First-principles data

RPBE ΔSCF on r2SCAN+rVV10 geometries predicts that a surface Ni atom (bonded to 6 Al and 4 Ni, and to Ti of the adsorbate; 0.3 Å below the adsorbate-free surface's top heavy atom) beside intact adsorbed Ti(OMe)4 on pristine NiAl(110) (surface concentration Γ = 1.08 nm⁻²) (remark: its lab check passed, but had no case like this) has a core-level Ni 2p3/2 binding energy (from the Fermi level, calibrated to one measured line) of 853.33 eV and a core-level Ni 2p3/2 binding-energy shift (relative to the substrate's own line) of 0.46 eV.